Computed values

- oxygen vacancy in amorphous InGaZnO₄, 168-atom sample no. 5, Fermi level at the conduction band minimum, against ½O2: r²SCAN (remark: a learned potential made the glass; not checked against measurements; corrected for the glass's own relaxation) lowest formation energy plus long-range migration barrier (charge +2) 3.30 eV
- interstitial H in amorphous In-Ga-Zn-O with an In:Ga:Zn atomic ratio of 1:4:1, 174-atom sample no. 3, Fermi level at the conduction band minimum, against ½H2: DD-PBE0 (remark: a learned potential made the glass; the activation energy is too high, to judge by measurements) lowest formation energy plus long-range migration barrier (charge +1) 1.42 eV
- H at an interstitial site in amorphous In-Ga oxide (In:Ga = 3:1 at. ratio), 180-atom sample no. 7, Fermi level at the conduction band minimum, against ½H2: HISS (remark: a learned potential made the glass; the activation energy is too high, to judge by measurements; the highest saddle's energy is only estimated) lowest formation energy plus long-range migration barrier (charge +1) 0.33 eV
- V_O in amorphous In-Ga-O (In:Ga = 1:2 at. ratio), 180-atom sample no. 2, Fermi level at the conduction band minimum, against ½O2: DD-PBE0 (remark: a learned potential made the glass; not checked against measurements; corrected for the glass's own relaxation) lowest formation energy plus long-range migration barrier (charge +2) 5.07 eV